Computed values

| crystal | system | theory | ΔE_elec(triplet − singlet) [eV] |
|---|---|---|---|
| gaseous ReO2Me | name: methyldioxorhenium | ωB97M-V//ωB97X-D3(BJ) | 0.17 |